Simulation summary

- restructured a-Si3N4 with NH2 and NH, one impact of a neutral 25 eV He atom, target at 0 K, bombarded at normal incidence, line of incidence 1.12 Å from N (4.2 Å below the surface) and 0.41 Å from Si (5.2 Å below), depth zero at the highest host atom, negative on the vacuum side: r2SCAN molecular dynamics (remark: the pseudopotentials make the closest collision's repulsion too low; one trajectory, not a mean; a learned potential made the glass) potential energy change at 54.3 fs 6.07 eV, potential energy change at 95 fs 4.93 eV
- pristine (-111) facet of m-HfO2, one impact of a neutral 25 eV Kr atom, target at 0 K, bombarded at normal incidence, line of incidence 0.80 Å from O (1.2 Å below the surface) and 1.59 Å from Hf (1.2 Å below), depth zero at the highest host atom, negative on the vacuum side: r2SCAN molecular dynamics (remark: one trajectory, not a mean) potential energy change at 48.9 fs 12.69 eV, potential energy change at 69.3 fs 14.43 eV, potential energy change at 138.4 fs 15.51 eV, potential energy change at 186.4 fs 12.19 eV, potential energy change at 234.4 fs 10.00 eV, potential energy change at 280.3 fs 8.42 eV
- pristine Cu(111) after an uptake of 1.5 S atoms nm⁻², recoil ejection of S from the surface, outward normal impulse on an outermost sulfur atom bound to the surface via 3 copper neighbors, recoil energy 5.005 eV, one trajectory in a 0.66 nm² simulation cell at 0 K: r2SCAN molecular dynamics potential energy change at 9.82 fs 1.05 eV, potential energy change at 22.25 fs 2.71 eV, potential energy change at 39.49 fs 3.65 eV, potential energy change at 63.18 fs 4.29 eV, potential energy change at 92.91 fs 4.66 eV
- rearranged form of amorphous SiO2 with free OH, then modified (added HF: 5.5 per nm²), recoil ejection of SiF2 from the surface, kick along the outward normal to the group SiF2 as a whole, which has 2 Si-O bonds to the surface and whose Si lies 2.10 Å below the highest atom, 1.45 nm² cell at 0 K, one trajectory after a recoil of 19.89 eV: r2SCAN molecular dynamics (remark: a learned potential made the glass) potential energy change at 7.09 fs 2.16 eV, potential energy change at 14.27 fs 4.62 eV, potential energy change at 22.92 fs 7.06 eV, potential energy change at 32.37 fs 9.04 eV, potential energy change at 44.34 fs 10.45 eV, potential energy change at 57.84 fs 10.83 eV